Calculated properties

1. 4H-SiC [P63mc, hexagonal], Mn_{Si}, at the 2a Wyckoff position with 4 C nearest neighbours, average distance 1.88 Å: r2SCAN with HSE06 band edges (remark: this method missed its lab check) highest thermodynamically stable charge state 1 e, lowest stable charge state q -2 e
2. alpha-TeO2, H_{O}: HSE06 (remark: this method missed its lab check) highest thermodynamically stable charge state 1 e, lowest stable charge state q -1 e
3. ordered Ga0.125Al0.875N [Cm, monoclinic], W_{Al}, ordered-alloy cell, site 4b, N coordination number 4, mean interatomic distance to these N atoms 1.89 Å: DD-RSH-CAM highest thermodynamically stable charge state 3 e, lowest stable charge state q -2 e
4. h-BN [P63/mmc, hexagonal], Sn_{B}: r2SCAN+rVV10 with HSE06 band edges (remark: this method missed its lab check) highest thermodynamically stable charge state 1 e, lowest stable charge state q -1 e